Computed values

[r2SCAN + Boltzmann transport with a constant mean free path] YAgSn (P63mc), r2SCAN structure (remark: not checked against measurements): transverse orbital magnetoresistance Δρ/ρ at Bλ = 100 T nm (averaged over three axes) = 1.2 %, transverse orbital magnetoresistance Δρ/ρ at Bλ = 1000 T nm (averaged over three axes) = 86 %, orbital LMR at B × MFP = 100 T nm (mean of three axes) = 0.18 %, orbital LMR at B × MFP = 1000 T nm (mean of three axes) = 6.1 %